Simulation summary

| Compound | Symmetry | Case | Functional | Result | lab value |
|---|---|---|---|---|---|
| Ga2 W1 | I4/mmm | - | r2SCAN meta-GGA | D_calc 11.77 g/cm³; cohesive energy 4.27 eV/atom; density of states at the Fermi level 0.66 per eV per atom | - |
| Hg7 Mg8 Rh1 Te16 | R3m | - | r2SCAN+rVV10 | D_calc 5.79 g/cm³; ΔE vs. competing phases 76 meV/atom; cohesive energy 2.59 eV/atom | - |
| F7 Tl2 V1 | Fd-3m | - | r2SCAN meta-GGA | D_calc 5.21 g/cm³; ΔE vs. competing phases 82 meV/atom; cohesive energy 4.03 eV/atom | - |
| Co4Ru2OsGa5 | P4/mmm | - | r2SCAN meta-GGA | D_calc 10.93 g/cm³; ΔE vs. competing phases 98 meV/atom; cohesive energy 4.64 eV/atom; density of states at the Fermi level 0.27 per eV per atom | - |
| Al1 Sc1 | Cmcm | - | r2SCAN meta-GGA | D_calc 2.97 g/cm³; ΔE vs. competing phases 38 meV/atom; cohesive energy 4.25 eV/atom; density of states at the Fermi level 0.64 per eV per atom | - |
| La4 Sb5 | P-43m | ISPIN = 1 | r2SCAN meta-GGA | D_calc 6.11 g/cm³; cohesive energy 4.22 eV/atom; density of states at the Fermi level 0.751 per eV per atom | - |
| Ru3SeS5 | P212121 | - | r2SCAN meta-GGA | D_calc 6.51 g/cm³; ΔE vs. competing phases 19 meV/atom; cohesive energy 4.66 eV/atom | - |
| As1 C2 Ti3 | R-3m | - | r2SCAN meta-GGA | D_calc 5.51 g/cm³; ΔE vs. competing phases 9 meV/atom; cohesive energy 6.36 eV/atom; density of states at the Fermi level 0.47 per eV per atom | - |
| Ga3 Hg33 Li1 Se36 | P31m | - | r2SCAN+rVV10 | D_calc 7.70 g/cm³; ΔE vs. competing phases 64 meV/atom; cohesive energy 2.07 eV/atom; density of states at the Fermi level 0.17 per eV per atom | - |
| Ag2 Mg1 Se4 Si1 | I-42m | - | r2SCAN+rVV10 | D_calc 4.89 g/cm³; ΔE vs. competing phases 55 meV/atom; cohesive energy 3.55 eV/atom | - |
| beta-trisilicon tetranitride | - | - | r2SCAN meta-GGA | D_calc 3.20 g/cm³; ΔE vs. competing phases -498 meV/atom; cohesive energy 6.01 eV/atom | density 3.2 g/cm³ (β, whisker); Si3N4 (hexagonal): cohesive energy 5.93 eV per atom (atomization energy from thermochemical data at 298 K) |
| Au3 Hf6 Os4 | I4/mmm | - | r2SCAN meta-GGA | D_calc 17.44 g/cm³; ΔE vs. competing phases 65 meV/atom; cohesive energy 6.87 eV/atom; density of states at the Fermi level 0.26 per eV per atom | - |
| CoAl6Ge2 | P-62m | - | r2SCAN meta-GGA | D_calc 4.29 g/cm³; ΔE vs. competing phases 65 meV/atom; cohesive energy 3.89 eV/atom; density of states at the Fermi level 0.17 per eV per atom | - |
| N1 Zr2 | I4_1/amd | - | r2SCAN+rVV10 | D_calc 6.67 g/cm³; ΔE vs. competing phases 8 meV/atom; cohesive energy 7.01 eV/atom; density of states at the Fermi level 0.42 per eV per atom | - |
| La8 N16 Sr1 Zr7 | P-1 | - | r2SCAN meta-GGA | D_calc 7.11 g/cm³; cohesive energy 6.35 eV/atom; density of states at the Fermi level 0.246 per eV per atom | - |
| Cd1 Ga4 Sb4 Te4 Zn3 | Cm | - | r2SCAN+rVV10 | D_calc 5.66 g/cm³; ΔE vs. competing phases 29 meV/atom; cohesive energy 2.82 eV/atom | - |
| Mo15 Os1 W16 | Immm | - | r2SCAN meta-GGA | D_calc 15.08 g/cm³; ΔE vs. competing phases 31 meV/atom; cohesive energy 6.86 eV/atom; density of states at the Fermi level 0.64 per eV per atom | - |
| Li2 Sn1 Te2 | Pnma | - | r2SCAN+rVV10 | D_calc 4.75 g/cm³; cohesive energy 3.08 eV/atom | - |
| LuY3Ti4O14 | C2/c | - | r2SCAN meta-GGA | D_calc 5.57 g/cm³; ΔE vs. competing phases 11 meV/atom; cohesive energy 7.05 eV/atom | - |
| Al4 Cu5 Ni1 | R-3m | - | r2SCAN meta-GGA | D_calc 6.54 g/cm³; ΔE vs. competing phases 23 meV/atom; cohesive energy 4.16 eV/atom; density of states at the Fermi level 0.22 per eV per atom | - |
| Ba1 Cs2 O4 Si1 | P2_1/c | - | r2SCAN meta-GGA | D_calc 5.02 g/cm³; ΔE vs. competing phases -1 meV/atom; cohesive energy 5.06 eV/atom | - |
| C1 Sc1 Ta1 | Imma | - | r2SCAN meta-GGA | D_calc 8.56 g/cm³; ΔE vs. competing phases 57 meV/atom; cohesive energy 7.12 eV/atom; density of states at the Fermi level 0.25 per eV per atom | - |
| Ca3 Mg8 Rh3 Ru1 | I4/mmm | - | r2SCAN meta-GGA | D_calc 4.05 g/cm³; ΔE vs. competing phases 64 meV/atom; cohesive energy 3.11 eV/atom; density of states at the Fermi level 0.43 per eV per atom | - |
| Fe2MnSn | Cmcm | - | r2SCAN meta-GGA | D_calc 8.08 g/cm³; ΔE vs. competing phases 72 meV/atom; cohesive energy 3.90 eV/atom; density of states at the Fermi level 0.78 per eV per atom | - |
| InSCl | F-43m | - | r2SCAN+rVV10 | D_calc 4.05 g/cm³; ΔE vs. competing phases 49 meV/atom; cohesive energy 3.36 eV/atom | - |
| Al4 Cu6 Se16 Zn7 | I-43m | - | r2SCAN meta-GGA | D_calc 5.16 g/cm³; ΔE vs. competing phases 55 meV/atom; cohesive energy 3.37 eV/atom | - |
| Ni1 P2 Pt1 Se1 Si1 | Pca2_1 | - | r2SCAN+rVV10 | D_calc 7.58 g/cm³; ΔE vs. competing phases 96 meV/atom; cohesive energy 4.84 eV/atom | - |
| nickel(II) metavanadate | C2/m | - | r2SCAN meta-GGA | D_calc 3.81 g/cm³; ΔE vs. competing phases 17 meV/atom; cohesive energy 5.68 eV/atom | - |
| Ca1 Ga1 Ge1 La1 Te2 | R-3m | - | r2SCAN meta-GGA | D_calc 5.08 g/cm³; ΔE vs. competing phases 154 meV/atom; cohesive energy 4.04 eV/atom; density of states at the Fermi level 0.17 per eV per atom | - |
| Nb2 Pb1 S4 Sn1 | P3m1 | - | r2SCAN+rVV10 | D_calc 6.22 g/cm³; ΔE vs. competing phases 46 meV/atom; cohesive energy 5.04 eV/atom; density of states at the Fermi level 0.47 per eV per atom | - |
| Zr4Mn3Fe2Ni2Ru | Amm2 | - | r2SCAN meta-GGA | D_calc 7.63 g/cm³; ΔE vs. competing phases 78 meV/atom; cohesive energy 5.04 eV/atom; density of states at the Fermi level 0.60 per eV per atom | - |
| Ba2 N4 O5 Sr1 W2 Zr1 | Cc | - | r2SCAN+rVV10 | D_calc 7.45 g/cm³; ΔE vs. competing phases 84 meV/atom; cohesive energy 6.42 eV/atom | - |